Calculated properties

At the HSE06+D3(BJ) level, rhombohedral Ca₂SCl₂ in R-3m shows a computed maximum gap around the Fermi energy of 4.877 eV and a computed energy separation between the highest filled and lowest empty states of 4.877 eV.